r²SCAN+rVV10 predicts that the reaction [C5H7O2]* + HfCp2Cl2 → Cl* + [C5H7O2]Hf(C5H5)2Cl* (HfCp2Cl2 = dichlorobis(cyclopentadienyl)hafnium) at a full inhibitor layer of acetylacetone (enol) (bound by Hacac → C5H7O2* + ½ H2; 2.5 per nm²) on clean (0001) surface of ruthenium (1.57 nm² cell) (remark: an unconfirmed saddle) has a transition-state Bader charge of the reacting Ru atom of 0.05 e, a transition-state Bader charge of the reacting O atom of -1.23 e, a transition-state Bader charge of the reacting Hf atom of 2.24 e and a transition-state Bader charge of the reacting Cl atom of -0.63 e.